Crystal; Symmetry; Case; Theory; Theoretical Eg [eV]
Pb2ZrO2Se2; I4/mmm; -; DD-RSH-CAM+SOC; 1.48
Hf3InP (hafnium indium phosphide); Cmcm, orthorhombic; +1.6% uniaxial strain along [010]; hybrid DFT (HSE06); 0.00